Simulation summary

tetragonal ReNi (#123), (101) surface plane, no spin by r²SCAN => γ_surf 2.51 J m-2
triclinic Ca2TiSnGe2O10 (#2) by G0W0 from r²SCAN => computed difference between the direct and fundamental G0W0 band gaps without excitonic effects 0.05 eV
rhombohedral HfNbC2 (#166), j: 0.0, double counting: fixed, bands: r2scan, kelvin: 600 by r²SCAN+DMFT at 600 K with J = 0 eV and a fixed double counting => DMFT magnetic-ion character of the band-edge states (lesser of the two edge values, 0 if there is no gap or a broad band defines it) 0.00 %
monoclinic Ba5Hg (#12) by r²SCAN => shear modulus μ 7 GPa, E-modulus 16 GPa
tetragonal Fe14GaSi (#123) by r²SCAN => computed bandgap 0.00 eV
beta-manganese monoboride, (211) surface plane by r²SCAN => γ_surf 2.68 J m-2
rhombohedral LiLa2FeO6 (#148) by r²SCAN+U => shear modulus μ 65 GPa, E-modulus 168 GPa
monoclinic Ru2O5 (#15), (20-1) surface plane by r²SCAN => work function 6.49 eV